r²SCAN + transition-state theory gives H_i in a-In-Ga-Sn-O (In:Ga:Sn = 4:1:1) (realization no. 6 of the 155-atom cell) (remark: a learned potential made the glass; not checked against measurements) a proton diffusivity relative to that of the deuteron at 100 °C of 0.9, a proton diffusivity relative to that of the deuteron at 200 °C of 1.0, a proton diffusivity relative to that of the deuteron at 300 °C of 1.0 and a proton diffusivity relative to that of the deuteron at 400 °C of 1.0.
r²SCAN + transition-state theory predicts that interstitial H in amorphous In-Si oxide (In:Si = 14:1) (152-atom sample no. 5) (remark: a learned potential made the glass; not checked against measurements) has a proton diffusivity relative to that of the deuteron at 100 °C of 1.3, a proton diffusivity relative to that of the deuteron at 200 °C of 1.3, a proton diffusivity relative to that of the deuteron at 300 °C of 1.3 and a proton diffusivity relative to that of the deuteron at 400 °C of 1.3.
r²SCAN + transition-state theory gives amorphous indium germanium oxide (In:Ge = 5:1 in atomic ratio) with interstitial hydrogen (realization no. 3 of the 155-atom cell) (remark: a learned potential made the glass; not checked against measurements) a proton diffusivity relative to that of the deuteron at 100 °C of 1.4, a proton diffusivity relative to that of the deuteron at 200 °C of 1.3, a proton diffusivity relative to that of the deuteron at 300 °C of 1.3 and a proton diffusivity relative to that of the deuteron at 400 °C of 1.3.
r²SCAN + transition-state theory predicts that H_i in a-In-Al-Zn-O (In:Al:Zn = 3:1:2) (realization no. 1 of the 154-atom cell) (remark: a learned potential made the glass; not checked against measurements) has a proton diffusivity relative to that of the deuteron at 100 °C of 1.5, a proton diffusivity relative to that of the deuteron at 200 °C of 1.4, a proton diffusivity relative to that of the deuteron at 300 °C of 1.4 and a proton diffusivity relative to that of the deuteron at 400 °C of 1.4.
r²SCAN + transition-state theory gives amorphous indium gallium oxide (In:Ga = 2:1 in atomic ratio) with interstitial hydrogen (realization no. 4 of the 180-atom cell) (remark: a learned potential made the glass; not checked against measurements) a proton diffusivity relative to that of the deuteron at 400 °C of 1.6.
r²SCAN + transition-state theory predicts that amorphous indium silicon oxide (In:Si = 5:1 in atomic ratio) with interstitial hydrogen (realization no. 5 of the 155-atom cell) (remark: a learned potential made the glass; not checked against measurements) has a proton diffusivity relative to that of the deuteron at 100 °C of 4.2, a proton diffusivity relative to that of the deuteron at 200 °C of 2.8, a proton diffusivity relative to that of the deuteron at 300 °C of 2.2 and a proton diffusivity relative to that of the deuteron at 400 °C of 1.9.
r²SCAN + transition-state theory gives amorphous indium tin oxide (In:Sn = 9:1 in atomic ratio) with interstitial hydrogen (realization no. 6 of the 153-atom cell) (remark: a learned potential made the glass; not checked against measurements) a proton diffusivity relative to that of the deuteron at 100 °C of 1.8, a proton diffusivity relative to that of the deuteron at 200 °C of 1.5, a proton diffusivity relative to that of the deuteron at 300 °C of 1.4 and a proton diffusivity relative to that of the deuteron at 400 °C of 1.3.